Relaxed structures from a DFT study of the Si vacancy at the C core of the Lomer edge dislocation in SiC (F-43m)

They can include metastable forms and reference structures, such as a clean host or a free molecule. Learned potentials proposed many of the starting structures, and made any amorphous part.

The defect in the dipole's cell (C280Si279, charge +1, net moment 1 μB), relaxed in r2SCAN:
559
Lattice="15.3561 -15.482 -1.5404 15.3562 15.482 1.5401 0 0 12.3218" pbc="T T T"
Si 15.285 -13.817 0.001
C 13.854 -12.655 0.008
C 16.946 -12.724 0.001
Si 15.74 -9.399 0.002
Si 18.822 -9.44 -0.001
Si 12.726 -9.325 0.008
Si 9.726 -9.203 0.01
C 14.264 -8.273 0.005
C 17.304 -8.306 0
C 20.426 -8.348 -0.004
C 8.187 -8.199 0.009
C 11.265 -8.21 0.01
Si 6.647 -5.161 0.006
Si 9.721 -5.16 0.008
Si 12.727 -5.071 0.006
Si 15.72 -4.991 0.002
Si 18.807 -4.95 -0.002
Si 21.956 -4.87 -0.01
Si 25.114 -4.86 -0.013
C 8.184 -4.176 0.006
C 5.177 -4.059 0.004
C 11.191 -4.058 0.006
C 14.155 -3.907 0.003
C 17.202 -3.862 0
C 20.324 -3.79 -0.005
C 26.737 -3.76 -0.015
C 23.536 -3.67 -0.016
Si 7.034 -1.038 0.004
Si 9.332 -1.037 0.005
Si 4.178 -0.675 0.002
Si 12.187 -0.674 0.002
Si 1.134 -0.579 0.001
Si 15.227 -0.582 0
Si 18.3 -0.524 -0.003
Si 28.757 -0.505 -0.001
Si 21.428 -0.419 -0.013
C 15.067 -14.902 1.542
Si 14.068 -11.568 1.547
Si 17.118 -11.631 1.541
C 18.753 -10.559 1.539
C 15.654 -10.493 1.542
C 12.667 -10.383 1.546
Si 8.184 -7.183 1.549
Si 14.279 -7.199 1.545
Si 17.317 -7.194 1.54
Si 20.429 -7.199 1.535
Si 23.539 -7.197 1.531
C 6.639 -6.18 1.547
C 9.73 -6.179 1.549
C 12.771 -6.12 1.547
C 15.778 -6.086 1.542
C 18.858 -6.074 1.538
C 21.983 -6.025 1.53
Si 8.184 -3.173 1.547
Si 5.249 -3.017 1.545
Si 11.118 -3.015 1.546
Si 14.031 -2.822 1.544
Si 17.08 -2.762 1.542
Si 20.231 -2.673 1.541
Si 26.818 -2.602 1.499
Si 23.519 -2.494 1.507
C 6.768 -2.047 1.545
C 9.599 -2.047 1.545
C 3.929 -1.757 1.542
C 12.438 -1.757 1.543
C 15.454 -1.67 1.541
C 18.541 -1.614 1.538
C 28.534 -1.593 1.533
C 21.741 -1.484 1.533
C 25.283 -1.33 1.463
Si 6.229 1.439 1.541
Si 10.137 1.439 1.541
Si 3.037 1.601 1.541
Si 13.324 1.602 1.54
Si 16.417 1.664 1.54
Si 19.449 1.758 1.539
Si 22.297 2.043 1.531
C 8.183 2.415 1.539
C 4.771 2.659 1.54
C 11.592 2.66 1.539
C 14.763 2.76 1.539
C 17.826 2.829 1.541
C 20.746 3.036 1.545
Si 6.618 5.952 1.536
Si 9.749 5.953 1.535
Si 12.9 6.046 1.536
Si 15.982 6.087 1.538
Si 18.997 6.155 1.54
Si 22.012 6.262 1.54
C 8.183 7.121 1.533
C 11.296 7.14 1.533
C 14.415 7.184 1.536
C 17.458 7.214 1.54
C 20.47 7.26 1.542
Si 18.997 10.408 1.542
Si 15.999 10.496 1.538
Si 12.905 10.551 1.533
C 14.516 11.629 1.536
C 17.568 11.575 1.541
Si 11.268 -7.186 1.55
Si 27.59 1.744 1.569
C 26.177 2.935 1.636
C 23.703 3.186 1.563
C 24.832 2.377 1.953
C 24.44 1.264 2.927
C 26.73 -3.744 3.045
Si 25.584 -0.268 3.019
Si 15.322 -13.818 3.084
C 13.921 -12.65 3.087
C 16.969 -12.723 3.082
Si 15.744 -9.398 3.083
Si 18.824 -9.44 3.079
Si 12.732 -9.32 3.096
Si 9.725 -9.204 3.101
C 14.269 -8.27 3.085
C 17.307 -8.305 3.08
C 20.428 -8.348 3.075
C 8.185 -8.202 3.09
C 11.265 -8.212 3.091
Si 6.647 -5.164 3.088
Si 9.721 -5.162 3.09
Si 12.728 -5.073 3.088
Si 15.722 -4.991 3.083
Si 18.809 -4.95 3.079
Si 21.96 -4.867 3.066
Si 25.113 -4.854 3.059
C 8.184 -4.178 3.087
C 5.177 -4.061 3.085
C 11.191 -4.06 3.087
C 14.156 -3.908 3.084
C 17.204 -3.863 3.081
C 20.326 -3.79 3.077
C 23.54 -3.659 3.053
Si 7.035 -1.037 3.085
Si 9.335 -1.036 3.085
Si 4.177 -0.675 3.082
Si 12.195 -0.675 3.082
Si 1.13 -0.579 3.08
Si 15.249 -0.581 3.08
Si 18.361 -0.515 3.077
Si 28.751 -0.512 3.081
Si 21.587 -0.355 3.065
C 5.894 0.38 3.082
C 10.476 0.38 3.082
C 2.797 0.517 3.081
C 13.575 0.517 3.08
C 16.669 0.577 3.079
C 19.785 0.671 3.076
C 27.342 0.674 3.095
C 22.814 1.092 3.053
Si 8.184 3.583 3.078
Si 4.904 3.765 3.079
Si 11.464 3.767 3.078
Si 14.605 3.853 3.079
Si 17.657 3.917 3.08
Si 20.608 4.086 3.078
Si 26.473 4.111 3.137
Si 23.55 4.289 3.119
C 6.592 4.789 3.077
C 9.775 4.791 3.076
C 12.969 4.927 3.077
C 16.067 4.994 3.079
C 19.06 5.1 3.08
C 22.023 5.246 3.073
C 25.07 5.266 3.091
Si 11.291 8.291 3.071
Si 14.402 8.297 3.075
Si 17.444 8.284 3.079
Si 20.462 8.288 3.083
C 12.858 9.422 3.07
C 15.943 9.402 3.078
C 18.957 9.357 3.082
C 9.737 9.464 3.067
Si 14.637 12.729 3.076
Si 17.692 12.66 3.081
C 16.268 13.815 3.08
C 15.07 -14.904 4.621
Si 14.081 -11.562 4.629
Si 17.126 -11.629 4.622
C 18.759 -10.557 4.619
C 15.665 -10.489 4.624
C 12.681 -10.373 4.638
Si 8.184 -7.189 4.636
Si 11.267 -7.191 4.636
Si 14.28 -7.199 4.629
Si 17.319 -7.193 4.621
Si 20.431 -7.198 4.614
Si 23.541 -7.196 4.609
C 6.64 -6.183 4.629
C 9.729 -6.182 4.631
C 12.77 -6.123 4.629
C 15.779 -6.086 4.623
C 18.86 -6.074 4.618
C 21.985 -6.024 4.608
Si 8.185 -3.173 4.627
Si 5.25 -3.017 4.625
Si 11.12 -3.015 4.626
Si 14.035 -2.821 4.624
Si 17.088 -2.758 4.619
Si 20.248 -2.661 4.611
Si 26.825 -2.632 4.588
Si 23.536 -2.513 4.595
C 6.769 -2.048 4.625
C 9.6 -2.047 4.625
C 3.929 -1.758 4.622
C 12.441 -1.757 4.623
C 15.46 -1.669 4.621
C 18.555 -1.61 4.617
C 28.533 -1.603 4.615
C 21.772 -1.468 4.606
C 25.304 -1.41 4.559
Si 6.235 1.439 4.621
Si 10.139 1.439 4.621
Si 3.051 1.6 4.622
Si 13.325 1.601 4.62
Si 16.417 1.662 4.62
Si 19.443 1.754 4.618
Si 27.668 1.761 4.637
Si 22.271 2.084 4.615
C 8.185 2.414 4.619
C 4.779 2.659 4.62
C 11.593 2.66 4.619
C 14.762 2.759 4.619
C 17.82 2.827 4.619
C 20.714 3.039 4.617
C 23.551 3.33 4.646
Si 6.619 5.952 4.616
Si 9.75 5.954 4.614
Si 12.899 6.046 4.615
Si 15.981 6.088 4.618
Si 18.993 6.157 4.621
Si 22.007 6.263 4.631
C 8.184 7.121 4.612
C 11.295 7.14 4.612
C 14.414 7.184 4.615
C 17.456 7.215 4.619
C 20.467 7.261 4.621
Si 18.998 10.405 4.624
Si 15.999 10.495 4.618
Si 12.901 10.558 4.602
C 14.515 11.63 4.615
C 17.568 11.573 4.621
Si 24.86 2.133 4.664
C 26.408 3.06 4.658
Si 21.961 -4.87 6.147
Si 25.117 -4.865 6.142
C 26.742 -3.768 6.131
C 23.541 -3.675 6.137
Si 25.545 -0.359 6.134
C 24.355 1.063 6.139
Si 11.291 8.292 6.149
C 12.857 9.425 6.144
C 9.739 9.466 6.143
Si 15.321 -13.818 6.162
C 13.919 -12.652 6.165
C 16.971 -12.722 6.161
Si 15.747 -9.396 6.165
Si 18.827 -9.439 6.159
Si 12.736 -9.322 6.181
Si 9.726 -9.218 6.187
C 14.272 -8.269 6.171
C 17.31 -8.304 6.161
C 20.43 -8.346 6.156
C 8.187 -8.207 6.178
C 11.265 -8.217 6.178
Si 6.648 -5.164 6.169
Si 9.722 -5.163 6.17
Si 12.729 -5.073 6.168
Si 15.723 -4.992 6.164
Si 18.813 -4.947 6.156
C 8.185 -4.178 6.167
C 5.178 -4.061 6.165
C 11.192 -4.06 6.167
C 14.158 -3.908 6.164
C 17.207 -3.861 6.16
C 20.333 -3.785 6.151
Si 7.036 -1.037 6.165
Si 9.335 -1.036 6.165
Si 4.179 -0.676 6.162
Si 12.193 -0.675 6.163
Si 1.13 -0.582 6.161
Si 15.244 -0.582 6.161
Si 18.347 -0.516 6.159
Si 28.741 -0.513 6.159
Si 21.541 -0.366 6.153
C 5.897 0.38 6.162
C 10.475 0.38 6.162
C 2.8 0.517 6.161
C 13.573 0.517 6.161
C 16.661 0.577 6.16
C 19.759 0.67 6.158
C 27.331 0.677 6.162
C 22.729 1.064 6.152
Si 8.186 3.583 6.158
Si 4.908 3.765 6.16
Si 11.464 3.767 6.158
Si 14.604 3.854 6.158
Si 17.654 3.917 6.16
Si 20.608 4.092 6.162
Si 26.489 4.109 6.199
Si 23.544 4.291 6.195
C 6.595 4.79 6.157
C 9.776 4.791 6.156
C 12.968 4.928 6.156
C 16.065 4.994 6.158
C 19.055 5.102 6.16
C 22.014 5.261 6.174
C 25.076 5.265 6.179
Si 14.401 8.299 6.152
Si 17.443 8.284 6.16
Si 20.464 8.283 6.169
C 15.944 9.402 6.157
C 18.959 9.354 6.164
Si 14.639 12.727 6.158
Si 17.693 12.66 6.161
C 16.269 13.814 6.16
C 15.072 -14.903 7.701
Si 14.081 -11.562 7.704
Si 17.126 -11.629 7.701
C 18.759 -10.557 7.7
C 15.664 -10.488 7.703
C 12.671 -10.387 7.719
Si 8.185 -7.188 7.715
Si 11.268 -7.189 7.714
Si 14.278 -7.202 7.712
Si 17.318 -7.194 7.701
Si 20.43 -7.199 7.695
Si 23.541 -7.197 7.691
C 6.641 -6.181 7.71
C 9.73 -6.18 7.711
C 12.771 -6.122 7.71
C 15.778 -6.087 7.706
C 18.859 -6.074 7.697
C 21.985 -6.025 7.69
Si 8.185 -3.173 7.706
Si 5.25 -3.016 7.705
Si 11.12 -3.015 7.706
Si 14.033 -2.821 7.704
Si 17.085 -2.76 7.7
Si 20.243 -2.668 7.693
Si 26.835 -2.662 7.68
Si 23.536 -2.533 7.681
C 6.769 -2.047 7.705
C 9.6 -2.047 7.705
C 3.93 -1.758 7.703
C 12.44 -1.757 7.703
C 15.457 -1.67 7.701
C 18.549 -1.612 7.698
C 28.532 -1.607 7.696
C 21.761 -1.48 7.689
C 25.318 -1.481 7.66
Si 6.236 1.439 7.701
Si 10.137 1.44 7.701
Si 3.052 1.6 7.702
Si 13.321 1.601 7.7
Si 16.41 1.663 7.7
Si 19.43 1.755 7.699
Si 27.658 1.758 7.707
Si 22.251 2.077 7.7
Si 24.835 2.08 7.704
C 8.185 2.414 7.699
C 4.78 2.659 7.7
C 11.591 2.66 7.699
C 14.758 2.761 7.699
C 17.811 2.829 7.7
C 20.7 3.04 7.699
C 26.387 3.04 7.723
C 23.546 3.308 7.722
Si 6.621 5.953 7.696
Si 9.75 5.955 7.694
Si 12.899 6.048 7.695
Si 15.979 6.089 7.697
Si 18.992 6.158 7.703
Si 22.01 6.255 7.726
C 8.185 7.122 7.692
C 11.295 7.142 7.691
C 14.413 7.186 7.694
C 17.455 7.216 7.7
C 20.469 7.258 7.715
Si 19 10.404 7.705
Si 12.907 10.548 7.685
Si 16.001 10.494 7.699
C 14.518 11.627 7.696
C 17.57 11.572 7.702
Si 15.327 -13.817 9.24
C 16.972 -12.722 9.241
C 13.93 -12.647 9.241
Si 15.74 -9.4 9.246
Si 18.823 -9.44 9.24
C 17.305 -8.306 9.242
C 20.427 -8.347 9.237
Si 6.648 -5.161 9.248
Si 9.722 -5.16 9.249
Si 12.728 -5.072 9.248
Si 15.721 -4.992 9.243
Si 18.808 -4.951 9.236
Si 21.958 -4.873 9.231
Si 25.118 -4.866 9.229
C 8.184 -4.176 9.247
C 5.177 -4.059 9.246
C 11.191 -4.058 9.247
C 14.156 -3.907 9.244
C 17.203 -3.863 9.239
C 20.325 -3.794 9.231
C 26.745 -3.774 9.227
C 23.538 -3.677 9.227
Si 7.035 -1.038 9.245
Si 9.334 -1.036 9.245
Si 4.179 -0.676 9.243
Si 12.191 -0.674 9.243
Si 1.131 -0.581 9.241
Si 15.239 -0.582 9.241
Si 18.339 -0.518 9.239
Si 28.74 -0.512 9.237
Si 21.526 -0.373 9.232
Si 25.537 -0.383 9.195
C 5.897 0.38 9.242
C 10.473 0.381 9.242
C 2.801 0.518 9.242
C 13.569 0.518 9.241
C 16.655 0.577 9.24
C 19.75 0.669 9.238
C 27.331 0.676 9.241
C 22.722 1.046 9.23
C 24.34 1.028 9.212
Si 8.185 3.584 9.238
Si 4.908 3.766 9.24
Si 11.463 3.768 9.238
Si 14.601 3.855 9.238
Si 17.65 3.919 9.239
Si 20.603 4.09 9.242
C 6.595 4.79 9.238
C 9.775 4.792 9.236
C 12.966 4.929 9.237
C 16.062 4.996 9.238
C 19.053 5.103 9.24
Si 11.293 8.29 9.232
Si 14.403 8.297 9.235
Si 17.445 8.283 9.242
C 12.86 9.422 9.23
C 15.945 9.401 9.24
C 18.959 9.354 9.248
C 9.74 9.462 9.228
Si 14.639 12.726 9.238
Si 17.693 12.66 9.242
C 16.27 13.813 9.24
Si 12.72 -9.338 9.262
Si 9.727 -9.213 9.255
C 14.26 -8.279 9.255
C 8.188 -8.205 9.256
C 11.264 -8.215 9.255
Si 26.476 4.08 9.273
Si 23.564 4.232 9.289
C 22.035 5.229 9.271
C 25.072 5.245 9.269
Si 20.465 8.283 9.254
C 25.318 -1.448 10.748
C 15.075 -14.9 10.781
Si 14.059 -11.571 10.789
Si 17.115 -11.631 10.782
C 18.752 -10.559 10.781
C 15.649 -10.495 10.787
C 12.639 -10.413 10.813
Si 8.186 -7.182 10.79
Si 11.267 -7.186 10.791
Si 14.277 -7.2 10.788
Si 17.316 -7.194 10.782
Si 20.428 -7.199 10.777
Si 23.54 -7.198 10.774
C 6.64 -6.179 10.788
C 9.73 -6.177 10.79
C 12.771 -6.12 10.789
C 15.777 -6.086 10.784
C 18.857 -6.075 10.779
C 21.982 -6.026 10.773
Si 8.184 -3.172 10.787
Si 5.249 -3.016 10.785
Si 11.118 -3.015 10.787
Si 14.03 -2.821 10.784
Si 17.078 -2.763 10.779
Si 20.229 -2.679 10.769
Si 26.831 -2.643 10.769
Si 23.529 -2.522 10.767
C 6.768 -2.047 10.786
C 9.598 -2.046 10.786
C 3.929 -1.757 10.784
C 12.437 -1.756 10.784
C 15.451 -1.67 10.782
C 18.537 -1.615 10.778
C 28.533 -1.599 10.78
C 21.735 -1.492 10.766
Si 6.235 1.439 10.782
Si 10.135 1.44 10.782
Si 3.053 1.601 10.782
Si 13.318 1.602 10.781
Si 16.403 1.665 10.779
Si 19.418 1.757 10.775
Si 27.685 1.77 10.78
Si 24.882 1.93 10.813
Si 22.238 2.053 10.773
C 8.185 2.415 10.78
C 4.78 2.659 10.781
C 11.589 2.661 10.78
C 14.754 2.761 10.779
C 17.805 2.831 10.778
C 20.695 3.04 10.77
C 26.38 3.013 10.813
C 23.594 3.213 10.848
Si 6.619 5.952 10.777
Si 9.75 5.954 10.776
Si 12.899 6.047 10.777
Si 15.982 6.088 10.78
Si 18.997 6.154 10.785
Si 22.02 6.245 10.804
C 8.184 7.122 10.774
C 11.296 7.141 10.774
C 14.415 7.185 10.777
C 17.459 7.213 10.783
C 20.477 7.251 10.796
Si 18.998 10.407 10.785
Si 12.908 10.545 10.773
Si 16 10.495 10.78
C 14.517 11.628 10.778
C 17.569 11.575 10.782
Si 25.591 -0.188 12.191
C 5.895 0.38 12.323
C 10.471 0.381 12.323
C 2.8 0.518 12.322
C 13.564 0.518 12.322
C 16.637 0.578 12.32
C 19.684 0.671 12.317
C 27.372 0.702 12.323
C 22.408 1.073 12.31
Si 8.184 3.583 12.319
Si 4.903 3.765 12.321
Si 11.464 3.767 12.319
Si 14.605 3.854 12.32
Si 17.658 3.916 12.321
Si 20.62 4.078 12.322
Si 23.594 4.233 12.346
C 6.592 4.79 12.318
C 9.775 4.791 12.317
C 12.968 4.928 12.318
C 16.068 4.994 12.32
C 19.067 5.095 12.324
C 22.054 5.213 12.348
C 25.073 5.263 12.338
Si 11.292 8.29 12.314
Si 14.403 8.297 12.318
Si 17.445 8.284 12.322
Si 20.463 8.288 12.327
C 12.859 9.421 12.315
C 15.944 9.401 12.32
C 18.957 9.357 12.324
C 9.738 9.462 12.312
Si 14.638 12.73 12.318
Si 17.692 12.661 12.322
C 16.269 13.816 12.322
Si 26.427 4.055 12.361
